DFT results

crystal  system  method  remark  result
reaction Al(CH3CH(CH2)CH3)(Me-amd)* → Al(CH3CH(CH2)CH3)* + Me-amd* on Al/Cu-terminated η2-CuAl(001) (axes b < c < a)  Me-amd: N,N'-dimethylacetamidinate  optB88-vdW//rev-vdW-DF2  this method puts whole depositions too far uphill  reaction energy with each species adsorbed separately 0.50 eV
decomposition of adsorbed SiCl<sub>3</sub>CH<sub>3</sub> to adsorbed CH<sub>3</sub> and adsorbed SiCl<sub>3</sub> on Co/Si-terminated CoSi<sub>2</sub>(110)  -  RPBE//rev-vdW-DF2  not checked against measurements  reaction energy with each species adsorbed separately -0.05 eV
amorphous GaF3  ligand transfer F* + TiCl4 → Cl* + TiFCl3, which hands Cl to a top Ga atom (originally bonded to 5 F), 1.39 nm² cell  r²SCAN+rVV10  not checked against measurements; one site of one small amorphous model  E<sub>rxn</sub>, isolated reactants to isolated products -0.57 eV; reaction energy from the separated reactants to the adsorbed products, before desorption -1.20 eV; desorption energy of the volatile product 0.63 eV
decomposition of adsorbed Al(CH<sub>3</sub>)<sub>3</sub>F to adsorbed Al(CH<sub>3</sub>)<sub>2</sub>F and adsorbed CH<sub>3</sub> on the Pt(111) surface  -  optB88-vdW//rev-vdW-DF2  this method puts whole depositions too far uphill; a bond is so stretched that an adsorbate may be little more than its pieces  reaction energy with each species adsorbed separately -0.67 eV
the reaction H2O* → OH* + H* on Ru(10-15) precovered with 1.2 dmbd per nm²  1.69 nm² cell, dmbd: 2,3-dimethylbutadiene  r²SCAN+rVV10//rev-vdW-DF2  not checked against measurements  reaction energy with each species adsorbed separately -1.03 eV
the reaction COOH* → CO2* + H* on Rh(211) precovered with 5.6 CO per nm²  1.07 nm² cell  r²SCAN+rVV10//rev-vdW-DF2  not checked against measurements; the slab's lower magnetic state isn't used  reaction energy with each species adsorbed separately 0.16 eV
HfNI<sub>2</sub>* → HfI<sub>2</sub>* + N* on the Hf/N-terminated HfN(100) surface  -  RPBE//rev-vdW-DF2  this method puts whole depositions too far uphill  reaction energy with each species adsorbed separately 2.54 eV
elementary step Ta(CH<sub>3</sub>)(NH)Cl* → Ta(CH<sub>3</sub>)(NH)* + Cl* on the N-terminated (10-11) surface of ε-phase TaN  -  rev-vdW-DF2  this method puts whole depositions too far uphill  reaction energy with each species adsorbed separately 0.28 eV
otherwise H-covered diamond(111)  reaction CH3* + H* → CH4(g) (recombinative desorption) at two neighbouring top atoms (C-CH3 and C-H), 0.88 nm² cell  HSE06-D3(BJ)//r²SCAN+rVV10  not checked against measurements  energy of reaction including desorption of the gaseous product 3.37 eV
reaction Me-amd* + HI* → HMe-amd* + I* on Co(0001)  HMe-amd: N,N'-dimethylacetamidine, Me-amd: N,N'-dimethylacetamidinate  RPBE//rev-vdW-DF2  not checked against measurements  reaction energy with each species adsorbed separately -1.44 eV
reaction Zn(Me-amd)(C<sub>2</sub>H<sub>5</sub>)* → Zn(Me-amd)* + C<sub>2</sub>H<sub>5</sub>* on Ni(111)  Me-amd: N,N'-dimethylacetamidinate  rev-vdW-DF2  this method puts whole depositions too far uphill  reaction energy with each species adsorbed separately 0.11 eV
CH<sub>3</sub>CH<sub>2</sub>OH* → CH<sub>3</sub>CH<sub>2</sub>O* + H* on Mo(110) precovered with 4.5 N(CH<sub>3</sub>)<sub>2</sub>/nm²  A = 1.12 nm²  optB88-vdW//rev-vdW-DF2  not checked against measurements; the layer rearranges into a higher form than its reference, and a lower one may exist  reaction energy with each species adsorbed separately -1.59 eV
RuH(ads) → Ru(ads) + H(ads) on mixed Al/Ru-terminated RuAl(110)  -  RPBE//rev-vdW-DF2  this method puts whole depositions too far uphill  reaction energy with each species adsorbed separately -0.31 eV
the reaction Al(Me-amd)(C2H5)* → Al(C2H5)* + Me-amd* on Al/Cu-terminated θ-CuAl2(101)  Me-amd: N,N'-dimethylacetamidinate  RPBE//rev-vdW-DF2  this method puts whole depositions too far uphill  reaction energy with each species adsorbed separately 0.09 eV
bare TiN(100) facet  reaction WCl5 → WCl4* + Cl* (dissociative adsorption), surface supercell of 1.16 nm²  r²SCAN+rVV10  not checked against measurements  energy change on going from the separated reactants to the product -5.90 eV
reaction Zr(N(CH3)2)* + H* → Zr* + HN(CH3)2* on Al-terminated D023-ZrAl3(110)  -  r²SCAN+rVV10//rev-vdW-DF2  this method puts whole depositions too far uphill  reaction energy with each species adsorbed separately 0.58 eV